C18H14N2O in C2/c | r²SCAN+rVV10 | heat of formation 0.00 eV/atom
MgMnRh2 in Fm-3m | r2SCAN meta-GGA | heat of formation -0.47 eV/atom
CrMo2S4 in C2/c, #15 | r2SCAN meta-GGA | heat of formation -0.88 eV/atom
SrScPd2 in P4/mmm, #123 | r2SCAN meta-GGA | heat of formation -0.72 eV/atom
Ba2Pd5Ge4 in Cmce, #64 | r2SCAN meta-GGA | heat of formation -0.71 eV/atom
C12H20N2O2 in P-1, #2 | r²SCAN+rVV10 | heat of formation -0.24 eV/atom
BaPb2Se3 in Immm | r²SCAN+rVV10 | heat of formation -1.23 eV/atom
Rb4ScPu3S8 in R-3m, #166 | r²SCAN+rVV10 | heat of formation -1.96 eV/atom
PaZrBr5 in P2_1/m, #11 | r²SCAN+rVV10 | heat of formation -1.50 eV/atom
Sr4PdAu3 in Pmm2, #25 | r2SCAN meta-GGA | heat of formation -0.77 eV/atom
Y2Au2In in P4/mbm | r2SCAN meta-GGA | heat of formation -0.91 eV/atom
BaUON2 in P4/mmm, #123 | r2SCAN meta-GGA | heat of formation -2.12 eV/atom
ZrVPt6 in P4/mmm, #123 | r2SCAN meta-GGA | heat of formation -0.80 eV/atom
Rb2KPuF6 in C2/m, #12 | r²SCAN+U | heat of formation -3.42 eV/atom
La2Cu6P3 in P-62m, #189 | r2SCAN meta-GGA | heat of formation -0.66 eV/atom
scandium(III) selenide (Sc2Se3) in R-3m, #166 | r²SCAN+rVV10 | heat of formation -1.89 eV/atom
K3CuZn2F9 in C2/m | r2SCAN meta-GGA | heat of formation -2.67 eV/atom
Cu5ZnAl2 in I4/mmm, #139 | r2SCAN meta-GGA | heat of formation -0.17 eV/atom
Mo2Ru6B in Fm-3m, #225 | r2SCAN meta-GGA | heat of formation -0.09 eV/atom
FrAcS2 in R-3m | r²SCAN+rVV10 | heat of formation -2.15 eV/atom
Au2CuAl in Cm, #8 | r2SCAN meta-GGA | heat of formation -0.24 eV/atom
Mg2Ag8Sb in C2/m, #12 | r2SCAN meta-GGA | heat of formation -0.06 eV/atom
scheelite-type potassium perrhenate | r2SCAN meta-GGA | heat of formation -2.05 eV/atom [experimental value: formation enthalpy -264.02 kcal/mol (298 K)]
Ba4Pd3Au in Pmm2, #25 | r2SCAN meta-GGA | heat of formation -0.64 eV/atom
GaAlV2O6 in R3, #146 | r²SCAN+U | heat of formation -2.61 eV/atom
Y3Ga2Ge3 in I4cm, #108 | r2SCAN meta-GGA | heat of formation -0.80 eV/atom
BaAuIn2Sn in Imm2, #44 | r2SCAN meta-GGA | heat of formation -0.60 eV/atom
Y4Ag3In2 in C2/m, #12 | r2SCAN meta-GGA | heat of formation -0.40 eV/atom
Li5PuO5 in C2/m | r²SCAN+U | heat of formation -2.43 eV/atom
Rb2TlAlCl6 in P2_1/c, #14 | r²SCAN+rVV10 | heat of formation -1.93 eV/atom
double perovskite Sr2CrSbO6 in I4/m, #87 | r²SCAN+U | heat of formation -2.62 eV/atom
Mn3Fe5 in Pmm2, #25 | r2SCAN meta-GGA | heat of formation 0.06 eV/atom